{"compound": "Cs2SnBr2Cl2", "space_group": "I4/mmm, #139", "method": "HSE06", "calculated direct band gap [eV]": 2.00, "calculated energy gap including spin-orbit interaction [eV]": 1.82, "calculated direct band gap with SOC [eV]": 1.82}
{"compound": "Sm3(BO3)S3", "space_group": "P-1, #2", "method": "HSE06", "remark": "4f levels left out", "calculated direct band gap [eV]": 2.37}